Computed values

Calculations on thermal ALD of TaN on N-terminated ε-TaN(10-11) from Ta(CH3)3Cl2, then NH3, then H2 (doses: 10 Pa for 2 s then 100 Pa for 10 s then 100 Pa for 10 s, with 5 s purges) with a mean-field microkinetic model on optB88-vdW//rev-vdW-DF2 (worse than guessing on published processes) (remark: this model missed its lab check; the model lacks some of a nitride's states, so a lack of growth may be false; growth from the precursor alone may be false; the model has no sink for the precursor's carbon, so any that stays limits growth; a dose's limit may be the assumed depth at some temperatures; near this end, the deposit is partly or wholly a higher nitride) yield a lower limit of the ALD temperature window (scanned from 50 to 400 °C) of 350 °C.

With a mean-field microkinetic model on optB88-vdW//rev-vdW-DF2 (worse than guessing on published processes), we obtain for three-step thermal ALD of RhAl with Rh(CH2CHCH2)(CO)2, Al(CH3)3 and H2 pulses, in that order, on RhAl(110) with mixed Al–Rh termination (doses: 10 Pa for 2 s then 100 Pa for 10 s then 100 Pa for 10 s, with 5 s purges) (remark: this model missed its lab check; the window may not be saturated; the model has no sink for the precursor's carbon, so any that stays limits growth) a lower limit of the ALD temperature window (scanned from 50 to 400 °C) of 125 °C.